r2SCAN run on U2RuGa8 (space group P4/mmm, tetragonal), indium atom occupying a gallium lattice site (site 2 of 3), 6.25% In doping (remark: not the ground state) finished: D(E) averaged from about 0.4 eV below to about 0.4 eV above E_F = 0.540 states/eV per atom, spin polarization around the Fermi energy = 20.36 %, maximum local spin moment = 2.223 μB
N12 run on LiFeN (space group Pmn2_1, orthorhombic) finished: D(E) averaged from about 0.2 eV below to about 0.2 eV above E_F = 0.359 states/eV per atom
r2SCAN run on SiGe (space group P1), neutral Si vacancy (site 4 of 7), 28-atom cell finished: calculated energy gap between occupied and unoccupied states = 0.000 eV
PBEsol run on ScHfTaO6 (space group P42nm) finished: formation energy = -3.33 eV/atom
HSE06 run on AlNb2W5 (space group Pm) finished: average volume per atom = 16.2 Å³ per atom
HSE06 run on B1 lanthanum monoantimonide, neutral vacancy on the antimony sublattice, supercell size: 32 atoms finished: D(E) averaged from about 0.4 eV below to about 0.4 eV above E_F = 0.257 states/eV per atom
LC-ωPBE+SOC run on In4NP3 (space group Pmm2, orthorhombic), neutral antisite phosphorus on the nitrogen sublattice, supercell size: 32 atoms finished: calculated largest spacing between adjacent energy levels near the Fermi level = 5.172 eV, calculated energy gap between occupied and unoccupied states = 5.172 eV
HISS run on Pt2Pd2Ni5 (space group C2/m, monoclinic) finished: calculated E_gap = 0.00 eV
LDA run on SnGeSe2 (space group Pmn21), Al substituting for Sn, 25% Al finished: calculated energy gap between occupied and unoccupied states = 0.000 eV
r2SCAN+D3(BJ) run on tellurium(IV) bromide (space group C2/c, monoclinic), neutral vacancy on the bromine sublattice (1-fold site), Te-rich environment, 30 atoms per supercell finished: defect formation energy = 0.66 eV
PBEsol run on Y6BiAs2S3 (space group P-1), neutral As-on-S antisite (site 1 of 2), 36-atom cell finished: D(E) averaged from about 0.4 eV below to about 0.4 eV above E_F = 0.318 states/eV per atom
PBEsol run on Mg3Ru2PtSn3 (space group P-62m, hexagonal) (remark: without LO-TO splitting) finished: highest-frequency Γ mode without LO–TO splitting = 324 1/cm